Calculations on the 237Np Mössbauer spectrum of BaNp2S4 (space group Cmcm) with r2SCAN+rVV10 yield an isomer shift against NpAl2 (Np) of 21 mm/s.
Calculations on the 237Np Mössbauer effect in Cs3Pb2NpS6 (space group No. 12) with r2SCAN+rVV10 yield an isomer shift against NpAl2 (Np) of -19 mm/s.
Calculations on the 237Np Mössbauer effect in K2NpTe3 (space group No. 12) with r2SCAN+rVV10 yield an isomer shift against NpAl2 (Np) of 5 mm/s.
Calculations on the 237Np Mössbauer effect in Tl3NpSb2Se6 (space group No. 12) with r2SCAN+rVV10 yield an isomer shift against NpAl2 (Np) of 21 mm/s.